Simulation summary

r2SCAN with a full core hole run on amorphous InGaZnO4 quenched at 3 K/ps, O atom (neighbours Ga at 1.88 Å (which has 4 O), Zn at 2.00 Å (3 O), Zn at 2.10 Å (4 O), In at 2.18 Å (5 O); 2.97 Å from the defect) at an O vacancy (charge +2; the missing O was bonded to 1 In, 1 Ga and 2 Zn; nearest metals Zn at 2.2 Å, In at 2.5 Å, Ga at 2.7 Å, Zn at 3.0 Å and In at 3.5 Å), 1 eV broadening, energy scale calibrated to ZnO's measured peak (remark: such values missed their lab check; a learned potential made the glass; includes a lasting rearrangement of the glass) finished: O K-edge absorption onset at a cross section of 0.25 Mb = 532.42 eV, centre of gravity of the oxygen K-edge X-ray absorption spectrum over 528–548 eV = 538.34 eV, oxygen K-edge absorption peak energy (1st of 5 peaks) = 533.6 eV, hν at the 2nd of 5 O K-edge absorption maxima = 535.5 eV, O K-edge absorption peak energy (3rd of 5 peaks) = 537.8 eV, O K-edge XAS peak position (4th of 5 peaks) = 541.2 eV
r2SCAN+rVV10 run on Si(100)-(2×1), with one H on each dimer atom, reaction Si-H* + Mo(NtBu)2(NMe2)2 → Si-Mo(NtBu)2(NMe2)* + HNMe2 (ligand exchange on a hydrogen-ended surface), 1.18 nm² cell finished: ZPE shift of the initial-state adsorption energy (before reaction) = 0.01 eV, zero-point correction to ΔE_rxn, from the separated reactants to the separated products = 0.09 eV
r2SCAN+rVV10 run on Pca2_1 HfO2 (101) slab in vacuum (8 cation layers), polar axis c, with 1 × (3 O replaced by 2 N) on each face per 36 Å² cell, faces named by its polarization as cut (remark: not checked against measurements; the film left that phase as it relaxed, and what it became depends on the search) finished: cation interlayer relaxation Δd_1,2 vs. bulk (counted from the P+ surface) = -18.6 %, cation interlayer relaxation Δd_2,3 vs. bulk (counted from the P+ surface) = 6.3 %, cation interlayer relaxation Δd_3,4 vs. bulk (counted from the P+ surface) = 6.7 %, cation interlayer relaxation Δd_4,5 vs. bulk (counted from the P+ surface) = 6.3 %, cation interlayer relaxation Δd_5,6 vs. bulk (counted from the P+ surface) = 6.6 %, cation interlayer relaxation Δd_6,7 vs. bulk (counted from the P+ surface) = 6.3 %
CCSD(T) with measured sublimation enthalpies and rev-vdW-DF2's formation energy of the solid run on net ALD reaction TiBr4(g) + 4 SiH2I2(g) → TiSi2(s) + 4 HI(g) + 4 HBr(g) + 2 SiI2(g) finished: reaction enthalpy ΔH at T = 298 K = 7.56 eV
r2SCAN ΔSCF on r2SCAN+rVV10 geometries run on amorphous Al2O3 with 7.2 F per nm², Al atom (bonded to 3 Cl, and to F of the surface) of intact adsorbed AlCl3, coverage 0.90 per nm² (remark: its lab check passed, but had no case like this; one small patch, and a learned potential made the glass; the surface is metastable, as it has a lower form; a bond of the surface opens) finished: Al 2p3/2 CLS relative to the substrate component = 0.55 eV, initial-state part of BE(Al 2p3/2) − BE(substrate Al 2p3/2) = 0.40 eV, ΔBE_final(Al 2p3/2) vs. substrate peak = 0.15 eV
harmonic transition-state theory on RPBE//rev-vdW-DF2 run on elementary step CHCHCHCCCH* → CHCHCHCC* + CH* over the Si termination of hexagonal MoSi2(10-11) finished: log10 of the forward rate constant in s⁻¹ at 200 °C = -1.9, log10 of the forward rate constant in s⁻¹ at 300 °C = 0.8, log10 of the forward rate constant in s⁻¹ at 400 °C = 2.7, base-10 logarithm of the per-site reverse rate constant in s⁻¹ at 300 °C and unit coverages = -0.1
RPBE//r2SCAN+rVV10 run on Rh(111) whose terrace holds 4.0 Cl atoms per nm², etch step *RhCl2 + *Cl → RhCl3(g) (the Rh is an adatom, and takes Cl from the terrace), 0.99 nm² cell (remark: not checked against measurements; a higher saddle may lie on the way; its electronic state is in doubt; r2SCAN+rVV10's magnetism here may be an artefact; the open-shell product is less sure) finished: overall activation energy with desorption included, taken as the largest climb from any state to a later one = 2.76 eV
scalar-relativistic r2SCAN run on an isolated pair of neutral Sn and Xe atoms, lowest electronic state found finished: E_HOMO at R = 0.35 Å = -2.00 eV, E_HOMO at R = 0.4 Å = -2.29 eV, E_HOMO at R = 0.45 Å = -5.19 eV, E_HOMO at R = 0.5 Å = -6.26 eV, E_HOMO at R = 0.6 Å = -4.97 eV, E_HOMO at R = 0.7 Å = -3.75 eV
PBEsol ΔSCF on r2SCAN geometries run on quartz (silica) [P3_221, No. 154], B dopant on a Si site paired with a P dopant on a Si site, charge 0, atom: P with 4 O at 1.46 to 1.58 Å, part of the defect (remark: such values missed their lab check, which had only other elements) finished: ΔEB(P 2p) relative to P_Si (q = +1) = -2.33 eV
RPBE//rev-vdW-DF2 run on CNH adsorbed on W(110) (remark: the same calculation in rev-vdW-DF2 missed its lab check) finished: formation energy relative to CH4(g), NH3(g) and H2(g) = 1.13 eV
harmonic transition-state theory on rev-vdW-DF2 run on reaction Ru(cod)(CO)3* + O* → Ru(cod)(CO)2* + CO2* on Ru(0001), cod: 1,5-cyclooctadiene (remark: this method missed its lab check on barriers; a ligand is bound by another atom than usual; only an estimate, as no saddle converged) finished: common logarithm of the rate constant of the forward reaction in s⁻¹ per site, at 200 °C and unit coverages = -7.0, common logarithm of the rate constant of the forward reaction in s⁻¹ per site, at 300 °C and unit coverages = -3.3, common logarithm of the rate constant of the forward reaction in s⁻¹ per site, at 400 °C and unit coverages = -0.8
transition-state theory on rev-vdW-DF2//r2SCAN+rVV10 run on clean molybdenum (110) surface, reaction GaCl3 → GaCl2* + Cl* at a full inhibitor layer of aniline (bound by aniline → C6H6N* + ½ H2; 2.6 per nm²), less one molecule per cell,, 1.54 nm² cell, gas at 10 Pa (remark: not checked against measurements; from a constrained structure, not a true saddle; the top may be a constrained point on the way into the layer; with estimated vibrations) finished: decadic logarithm of the rate coefficient in s⁻¹ for reaction out of the adsorbed state at 250 °C = 1.5
PBE0-D3(BJ)//ωB97X-D3(BJ) run on the gas-phase silylation RhCl(CO)2 + SiH4 → Rh(SiH3)(CO)2 + HCl (remark: not checked against measurements) finished: enthalpy of reaction at 298 K = 24.8 kJ/mol
HSE06 on r2SCAN geometries run on GaP [F-43m], slip by 1/2[1-10] on (111), in the shuffle set, with 10×10²⁰ free holes per cm³ (remark: not checked against measurements) finished: unstable SFE with out-of-plane relaxation only = 1515 mJ/m²
r2SCAN+rVV10 run on pristine InP(110) after adsorption of 0.7 HCl/nm², 1.47 nm² cell finished: ⟨q_Bader⟩ before modification, surface In sites taking up 1 added Cl = 0.87 e, mean net atomic charge (Bader) after modification, surface In with 1 added Cl neighbors = 1.14 e, pre-modification average In–P back-bond distance (bonds that remain unbroken) at surface In sites that bind 1 added Cl = 2.512 Å, mean interatomic distance along intact In–P back bonds in the modified surface, for surface In binding 1 added Cl = 2.568 Å
LAK on r2SCAN geometries run on amorphous ternary oxide containing indium and zinc in a mole ratio of 1 to 2, In atom (neighbours O at 2.08, 2.16, 2.18, 2.21, 2.28 and 2.31 Å; nearest metal Zn at 3.04 Å; 4.99 Å from the defect) at an O vacancy (charge +1; the missing O was bonded to 4 Zn; nearest metals Zn at 1.9 Å, Zn at 1.9 Å, Zn at 2.0 Å, Zn at 2.4 Å and Zn at 3.4 Å) (remark: not checked against measurements; a learned potential made the glass; it may ionize in a larger cell; the isotropic part lacks core polarization; this form is never the stable one in HSE06) finished: isotropic part of the ¹¹⁵In hyperfine tensor = 63.5 MHz, principal ¹¹⁵In hyperfine coupling constant of least magnitude = 61.9 MHz, ¹¹⁵In hyperfine interaction along the principal axis of second-strongest coupling = 62.0 MHz, principal ¹¹⁵In hyperfine coupling constant of greatest magnitude = 66.5 MHz
PBE0-D3(BJ)//ωB97X-D3(BJ) run on F⁻ production by DEA to gas-phase NbF3Cl2 with NbF2Cl2 as the neutral fragment (remark: not checked against measurements) finished: thermodynamic energy threshold E_thr at 0 K = 1.52 eV
rev-vdW-DF2//r2SCAN+rVV10 run on NH3 adsorbed on hydroxylated anatase TiO2(001), with 4.7 terminal OH per nm², coverage 0.78 per nm², reacted: NH4 (with H from the surface, unbound) (remark: not checked against measurements; the real surface's reconstruction is left out; other products may be lower) finished: ΔE_ads, reactive, from the gas phase (exothermic < 0) = -0.94 eV
HSE06 run on rhombohedral antimony telluride, F dopant on a Te site, on the 3a site with 6 Sb neighbours at a mean 3.16 Å, with the pure elements as reservoirs (remark: an unsure finite-size correction; not checked against measurements) finished: defect formation energy with EF halfway between the VBM and CBM = -1.87 eV, stable charge state q at midgap EF = 1 e, formation energy at the VBM for charge state +1 = -2.08 eV, formation energy at the VBM for charge state -1 = -1.61 eV
r2SCAN+rVV10 run on AlEt3 adsorbed on Ge(100)-(2×1), with one Cl on each dimer atom, coverage 0.78 per nm², intact (remark: at best metastable, as a reacted form is lower in r2SCAN+rVV10) finished: shortest Al(adsorbate)-Cl(surface) bond length = 2.76 Å, largest adsorption-induced change in Al-C bond length = 0.015 Å
r2SCAN run on amorphous In-Ga oxide (In:Ga = 1:5), 13 O atoms (those within 4 Å of the defect) at interstitial H (charge -1; as H on metal; nearest metals Ga at 1.6 Å, Ga at 2.6 Å, Ga at 3.1 Å, Ga at 3.2 Å and Ga at 3.3 Å) (remark: not checked against measurements; a learned potential made the glass; usually not the lowest form at this charge; without the cell's charged background, about 0.2 eV higher per unit of positive charge) finished: mean initial-state chemical shift in O 1s binding energy with respect to the same sites in the defect-free host = -0.24 eV
r2SCAN run on a-In–Ga–Zn–O with cation ratio In:Ga:Zn = 1:1:4, In atom (bonded to 5 O; to 6 O without the defect; 3.83 Å from the defect) at an O vacancy holding two H (charge 0; as two H on metals; the missing O was bonded to 1 Ga and 2 Zn; nearest metals Zn at 1.8 Å, Zn at 1.9 Å, Ga at 2.4 Å, Zn at 3.3 Å and Ga at 3.3 Å) (remark: not checked against measurements; a learned potential made the glass; with the core hole its sign may differ) finished: initial-state In 1s binding energy relative to the average for indium in the defect-free film = 0.08 eV, initial-state contribution to the In 1s binding energy shift, referenced to the same atom with no defect present = 0.08 eV
r2SCAN run on O vacancy with 2 added F atoms near the amorphous HfO2/amorphous InGaZnO4 interface, 6.3 Å into the amorphous InGaZnO4 from interface 1 (remark: one site in one model; a nearby site is lower; a lower state of another sort isn't counted; a lower structure may be missing; not checked against measurements) finished: binding energy (positive if bound) relative to 2 separate atoms of interstitial F 5.0 Å into the amorphous InGaZnO4, Fermi level at the VBM of amorphous InGaZnO4 = 2.53 eV, binding energy (positive if bound) relative to 2 separate atoms of interstitial F 5.0 Å into the amorphous InGaZnO4, Fermi level at mid-gap of amorphous InGaZnO4 = 2.53 eV, E_bind (>0 if bound) with respect to 2 separate F_i at 5.0 Å inside a-InGaZnO4, EF at the a-InGaZnO4 conduction-band minimum = 2.53 eV
PBEsol ΔSCF on r2SCAN+rVV10 geometries run on clean RuAl(110), surface Ru atom (bonded to 6 Al and 4 Ru, and to C of the adsorbate; level with the adsorbate-free surface's top heavy atom) beside intact adsorbed COS, coverage 1.00 per nm² (remark: its lab check passed, but had no case like this; its calibration, in a metal, may not carry over; at best metastable, as a reacted form is lower) finished: Fermi-referenced Ru 3d5/2 XPS binding energy calibrated to a single measured peak = 278.90 eV